DFT results

Within r2SCAN on HSE06 geometries, F on N's site next to Li on Ga's site in wurtzite GaN [P63mc] (charge +1, spin 1/2, about Cs symmetry, nucleus: Li with 3 N at 1.92 to 2.37 Å and 1 F at 2.07 Å, part of the defect, 2.37 Å from the atom with the most spin) is found to have an isotropic HFCC of ⁷Li of -8.64 MHz, a dipolar HFCC A_dip of ⁷Li (A∥ = A_iso + 2A_dip) of 2.37 MHz, a ⁷Li quadrupolar coupling constant CQ of 0.40 MHz and a spin density integrated over the atom's Voronoi cell of 0.021 electrons.